Calculated properties

rhombohedral TiSHCl (R3m); rVV10; average electron effective mass 1.70 m0
triclinic C<sub>18</sub>H<sub>10</sub>Cl<sub>2</sub>O<sub>2</sub>S<sub>2</sub> (P-1), -1.2% axial strain in the [100] direction; DFT (LDA) (remark: doubtful); average electron effective mass 6.50 m0
LiTiPtGa (F-43m); DFT (LDA); average electron effective mass 0.73 m0
zinc-blende CdS, +2% axial strain in the [110] direction; DFT-HSE06; average electron effective mass 0.17 m0 [experiment: unstrained CdS (P63mc): electron mass = 0.21 m_e (average weighted mass)]